Calculated properties

| crystal | symmetry | case | functional | remark | result |
|---|---|---|---|---|---|
| Cu | Fm-3m | ordered alloy with antimony at a site fraction x = 1/16 on the copper sublattice, neutral Cu15Sb cell of symmetry Im-3m, in tension along [110], other stresses relaxed | RPBE | not checked against measurements; earlier instabilities weren't tested | ideal tensile strength (first maximum of the true stress) 3.44 GPa; engineering strain at the peak of the tensile stress–strain curve 7.5 %; relative change in theoretical tensile strength σth vs. the pure host -22.4 % |
| AlN | F-43m | in tension along [111], other stresses relaxed | RPBE | the same calculation in r2SCAN missed its lab check | ideal tensile strength (first maximum of the true stress) 36.0 GPa |